DFT results

formula & space group & theory & C44 [GPa] & isotropic Poisson ratio (VRH) & longitudinal wave speed c_L in a polycrystal [km s⁻¹] & transverse wave speed c_T in a polycrystalline solid [km s⁻¹] & Debye characteristic temperature from elastic data [K] \\
\hline
RhZrP & F-43m & PBEsol & 75.03 & 0.342 & 5.981 & 2.934 & 379.5 \\